DFT-r2SCAN run on V3Ru in Fm-3m, #225 finished: total EPC strength λ = 0.254, electron mean free path at 300 K = 11.75 nm
DFT-r2SCAN run on Ta2WIr in Fm-3m finished: total EPC strength λ = 0.750, electron mean free path at 300 K = 3.499 nm